Computed values

Q: What does DFT-r2SCAN give for Sn₂SSe (space group Pmn2₁) (+1% uniaxial strain along [001])?
A: The calculated energy band gap is 0.82 eV.

Q: What does RPBE give for CuPt-ordered InGaAs₂ (space group R3m) (+2.4% biaxial strain in the (0001) plane) (remark: doubtful: the gap is so narrow that the bands may be crossed or inverted)?
A: The calculated energy band gap is 0.14 eV.
In the lab, unstrained Ga0.5In0.5As (alloy, F-43m) shows a band gap of 0.81 eV.